Calculated properties

r²SCAN+rVV10 on rescaled rev-vdW-DF2 geometries gives substitutional Mg at the Mo site 1.1 Å below the Si-terminated (112) surface of tetragonal MoSi₂ (structural relaxation displaces magnesium from the site) (remark: the same calculation in rev-vdW-DF2 missed its lab check on pure metals) a Mg_Mo defect formation energy with chemical potentials from solid Mg and solid Mo of 2.64 eV and an energy of the impurity at this site relative to the same kind of site 5.0 Å deep (negative means more stable here) of -0.60 eV.
BEEF-vdW on rescaled rev-vdW-DF2 geometries gives B in place of one Si atom 2.5 Å below the Ni/Si-terminated NiSi(111) surface (axes b < a < c) (remark: the same calculation in rev-vdW-DF2 missed its lab check on pure metals) a ΔE_sub (B from BH₃(g) − 3/2 H₂(g), Si to Si(s)) of 0.39 eV and an energy of the impurity at this site relative to the same kind of site 4.9 Å deep (negative means more stable here) of -0.06 eV.
BEEF-vdW on rescaled rev-vdW-DF2 geometries gives titanium replacing one silicon atom in the topmost atomic plane of the cobalt/silicon-terminated (100) surface of CoSi (remark: the same calculation in rev-vdW-DF2 missed its lab check on pure metals; the clean slab may be magnetic) a Ti_Si defect formation energy with chemical potentials from solid Ti and solid Si of 0.18 eV.
RPBE on rescaled rev-vdW-DF2 geometries predicts that Hf in place of one Si atom 1.4 Å below the Si-terminated NiSi2(111) surface (remark: the same calculation in rev-vdW-DF2 missed its lab check on pure metals) has a Hf_Si defect formation energy with chemical potentials from solid Hf and solid Si of 0.61 eV and an energy of the impurity at this site relative to the same kind of site 4.6 Å deep (negative means more stable here) of 0.54 eV.
rev-vdW-DF2 predicts that Si in place of one Ta atom 1.2 Å below the Si-terminated TaSi2(10-12) surface (Si relaxes off the site) (remark: this method missed its lab check on pure metals) has a Si_Ta defect formation energy with chemical potentials from solid Si and solid Ta of 2.23 eV and an energy of the impurity at this site relative to the same kind of site 4.2 Å deep (negative means more stable here) of -1.68 eV.
RPBE on rescaled rev-vdW-DF2 geometries gives one Ni atom in Mo(110) (substitutional site, top surface layer) (remark: the same calculation in rev-vdW-DF2 missed its lab check on pure metals) an E_sub (Ni replacing Mo, vs. solid Mo and FM solid Ni) of -0.06 eV and an energy of the impurity at this site relative to the same kind of site 4.4 Å deep (negative means more stable here) of -0.87 eV.
r²SCAN+rVV10 on rescaled rev-vdW-DF2 geometries gives Ti in place of one Ru atom 4.2 Å below the Al/Ru-terminated RuAl(110) surface (remark: the same calculation in rev-vdW-DF2 missed its lab check on pure metals; the slab may have a lower magnetic state) a Ti_Ru defect formation energy with chemical potentials from solid Ti and solid Ru of -0.12 eV.
RPBE on rescaled rev-vdW-DF2 geometries gives Ru in place of one Rh atom 1.2 Å below the Rh(110) surface (remark: the same calculation in rev-vdW-DF2 missed its lab check on pure metals) a Ru_Rh defect formation energy with chemical potentials from solid Ru and solid Rh of 0.04 eV and an energy of the impurity at this site relative to the same kind of site 5.2 Å deep (negative means more stable here) of 0.00 eV.